Calculated properties

1. W3FeNi2B [Fd-3m]: GGA-PBE lattice constant a 11.18 Å
2. Pb3Ti2SnO9 [P4mm], under biaxial strain of +1.5% in the (001) plane: r²SCAN (remark: doubtful: it includes the strain energy of another functional's geometry) energy relative to the unstrained cell 1.955 meV/atom
3. Pb2ZrTiO6 [R3m]: PW91 energy relative to the Pmm2 structure 4.26 meV/atom
4. GeSiO4 [Pc]: DFT-LDA hole mass (harmonic mean over directions) 3.617 m_e